Simulation summary

Crystal; Space group; System; Functional; Result
Gd2NbO5; P4mm; -; r2SCAN meta-GGA; net magnetic moment μ 0.00 μB/atom
α-GaF3; -; species: F2; r2SCAN meta-GGA; "energy cost of F2 loss 7.74 eV per molecule; relative mass loss Δm/m0 for the first F2 release step 45 %"
TcAs4; Cc; -; an optimally tuned hybrid (PBE-based, with a spin-orbit correction); computed smallest vertical gap minus fundamental gap at the optimally tuned hybrid level 0.44 eV
YCo3Ag3; Cmcm; -; r2SCAN meta-GGA; mean atomic volume 16.3 A^3/atom